Calculated properties

* initially clean Si(100)-p(2×2) with buckled dimers after adsorption of 0.8 S atoms per nm², reaction H2S(g) → S(surface) + H2(g), 1.18 nm² cell: RPBE//r²SCAN+rVV10 (remark: r2SCAN+rVV10 missed its lab check on metals) mean reaction energy (from zero up to this coverage) -1.28 eV
* NbC [Fm-3m], Ir migration by the interstitial mechanism: r²SCAN (remark: not checked against measurements) migration barrier (in all three dimensions) 1.75 eV, solution energy at the highest saddle (against bulk Ir) 9.67 eV, energy of the true interstitial above the lowest form, where it takes a host atom's site 0.16 eV, migration barrier as a true interstitial, never resting on a host atom's site 1.59 eV
* gas-phase protolysis WH2Cp2 + CH3CH2OH → WH(CH3CH2O)Cp2 + H2: transition-state theory with Eckart tunneling on ωB97M-V//ωB97X-D3(BJ) (remark: this method missed its lab check on rates) log10 of the reaction probability per collision (100 °C, high-pressure limit) -36.7, log10 of the reaction probability per collision (200 °C, high-pressure limit) -30.2, log10 of the reaction probability per collision (300 °C, high-pressure limit) -25.9, log10 of the reaction probability per collision (400 °C, high-pressure limit) -22.8
* am-Ga2O3, O atom (of a hydroxyl; neighbours Ga at 1.91 Å (which has 3 O), Ga at 2.00 Å (5 O); H at 0.963 Å; 0.96 Å from the defect) at interstitial H (charge -1; as a hydroxyl; nearest metals Ga at 2.5 Å, Ga at 2.6 Å, Ga at 3.1 Å, Ga at 3.1 Å and Ga at 3.2 Å): LAK ΔSCF on r²SCAN geometries (remark: a learned potential made the glass; metals trap two of the electrons; includes a lasting rearrangement of the glass; without the cell's charged background, about 0.2 eV higher per unit of positive charge) core-level O 1s binding-energy shift (relative to its element's mean in the defect-free film) 0.47 eV
* a single Au adatom on Ge(100)-(2×1), with one H on each dimer atom: r²SCAN+rVV10 (remark: this method missed its lab check on metal adatoms; the adatom is metastable, as it's lower once it enters or rearranges the surface) adsorption energy from the free atom (negative if bound) -2.301 eV
* polar Pca2₁ phase of HfO2 with 12.5 cat.% Ce, (111) film at 0% biaxial strain, one quasi-random Hf28Ce4O64 cell, uniform polarization reversal with the polar and spacer layers swapping roles: HSE06 on r²SCAN+rVV10 geometries (remark: not checked against measurements; may be too low, as this method's own top may lie elsewhere; another path to the same state is lower) switching barrier 48.7 meV per formula unit
* hydroxylated anatase TiO2(001), with 4.7 terminal OH per nm², surface O atom (bonded to H and 2 Ti; 0.9 Å below the adsorbate-free surface's top heavy atom) beside the adsorbed product of the step OH* + MeSO3H → O3SMe* + H2O, coverage 0.78 per nm²: r²SCAN ΔSCF on r²SCAN+rVV10 geometries (remark: its lab check passed, but had no case like this; the real surface's full reconstruction is left out; the product may have lower forms) core-level O 1s binding energy (from the vacuum level of the adsorbate-free surface, calibrated to one measured line) 536.85 eV, core-level O 1s binding-energy shift (relative to the substrate's own line) 1.20 eV, initial-state part of the O 1s shift (relative to the substrate's own line) -0.05 eV, final-state (screening) part of the O 1s shift (relative to the substrate's own line) 1.25 eV
* ZrO2:(Ba,Ta) in the polar Pca2₁ phase, on 6.25% and 12.5% of cation sites respectively, stress-free, one quasi-random Zr26Ta4Ba2O64 cell: r²SCAN+rVV10 density 6.612 g/cm³, effective polar phonon frequency 287 cm-1